DFT results

compound, symmetry, system, theory, remark, result
calcium palladium rhodium germanide (CaPdRhGe2), I-4m2, -, LDA (VWN), -, density of states within about 0.2 eV of the Fermi level 0.575 states/eV per atom
erbium scandium indium oxide (Er2ScInO), P4/mmm, -, HSEsol, -, density of states within about 0.2 eV of the Fermi level 0.571 states/eV per atom; spin polarisation near the Fermi level -2.85 %; largest spin moment on one atom 3.004 μB
hafnium niobium telluride (Hf2NbTe2), I4/mmm, -, optB88-vdW, -, density of states within about 0.2 eV of the Fermi level 0.521 states/eV per atom
LaLuPS, R3m, -, r2SCAN, -, "density of states within about 0.2 eV of the Fermi level 0.328 states/eV per atom; mean Fermi velocity 7.016 10⁵ m/s; Drude plasma energy (mean over directions) 4.710 eV; Drude plasma energy (in the basal plane) 4.688 eV; Drude plasma energy (along c) 4.754 eV; resistivity times mean free path, ρλ (mean over directions) 17.38 10⁻¹⁶ Ω m²"
BHf3N2, Immm, "under biaxial strain of -2.25% in the (001) plane, other dimensions fixed", PBEsol, -, "density of states within about 0.2 eV of the Fermi level 0.244 states/eV per atom; energy relative to the unstrained cell 24.32 meV/atom; mean in-plane stress, positive in tension -15.02 GPa"
Sc-Cr compound Sc5Cr, Cmmm, -, PBEsol, not the ground state, density of states within about 0.2 eV of the Fermi level 1.498 states/eV per atom; spin polarisation near the Fermi level -20.82 %; shear modulus (Hill average) 33.62 GPa; Young's modulus (Hill average) 85.45 GPa; largest spin moment on one atom 2.782 μB; Poisson's ratio (Hill average) 0.271
Ta-Al-Co compound Ta2AlCo5, C222, -, optB86b-vdW, -, density of states within about 0.2 eV of the Fermi level 0.955 states/eV per atom; spin polarisation near the Fermi level -25.57 %; largest spin moment on one atom 0.882 μB
Ru-Co-Ni compound RuCo3Ni2, P3m1, -, LDA (VWN), -, density of states within about 0.2 eV of the Fermi level 1.213 states/eV per atom; spin polarisation near the Fermi level -48.44 %; largest spin moment on one atom 1.690 μB